Calculated properties

[a mean-field microkinetic model on rev-vdW-DF2 (worse than guessing on published processes)] thermal ALD of Ir on Ir(111) from Ir(acac)3, then chd, doses: 10 Pa for 2 s then 100 Pa for 10 s, with 5 s purges, acac: acetylacetonate, chd: 1,3-cyclohexadiene (remark: this model missed its lab check; the model has no sink for the precursor's carbon, so any that stays limits growth; no growth of Ir, with solid C favoured; that may be false, as this functional puts deposition too far uphill): net per-cycle Ir growth at 300 °C = 0.00 atoms/nm², net per-cycle Ir growth at 400 °C = 0.00 atoms/nm²